Simulation summary

AuCuSe2S2 (space group P2_1/m) was studied in r²SCAN, where its u_rms(Se) along a at 298 K equals 0.110 Å, its r.m.s. amplitude of vibration of selenium parallel to the b axis at 298 K equals 0.100 Å, its rms vibrational amplitude of selenium in the c direction at 298 K equals 0.099 Å, its u_rms(S) along a at 298 K equals 0.122 Å, its r.m.s. amplitude of vibration of sulfur parallel to the b axis at 298 K equals 0.095 Å and its rms vibrational amplitude of sulfur in the c direction at 298 K equals 0.090 Å.
CrB-type SrGe (space group Cmcm) was studied in r²SCAN, where its unscreened plasma frequency equals 2.6 eV, its Fermi velocity v_F (rms) equals 0.54 ×10⁶ m/s, its DOS at E_F summed over both spin channels equals 0.25 per eV per atom, its dimensionless electron–phonon coupling (EPC) strength λ equals 0.21, its transport EPC parameter equals 0.21 and its phonon energy ħω where cumulative λ_tr(ω) reaches λ_tr/2 equals 15 meV.